Computed values

Within r2SCAN, monoclinic Be$_{2}$GaGe$_{2}$N$_{5}$ (space group P2$_{1}$) is found to have a calculated density of 5.23 g/cm^3, a formation energy ΔE$_{cp}$ relative to the most competing phases of 18 meV per atom and a cohesive energy (E$_{coh}$) of 4.94 eV per atom.
Within r2SCAN+rVV10, HgRh2Se4 (space group Fd-3m) is found to have an atomic volume of 21.7 Å3/atom.
Within HSE06, monoclinic Hf$_{2}$N$_{2}$Po (space group C2/c) is found to have a theoretical bandgap of 1.42 eV.
Within r2SCAN, orthorhombic CaNb$_{2}$O$_{4}$(130) surface (space group Cmcm) is found to have a work function of 2.37 eV.